Calculated properties

In2NAs (11-20) surface [P3m1, #156], film thickness 5.8 Å by AM05 (remark: doubtful: it includes the strain energy of another functional's geometry) => surface energy σ 0.43 J m-2
MgZnO2 (11-20) surface [P3m1, #156], film thickness 6.5 Å by SevenNet-l3i5+D3(BJ) (machine-learned potential) => surface energy σ 1.42 J m-2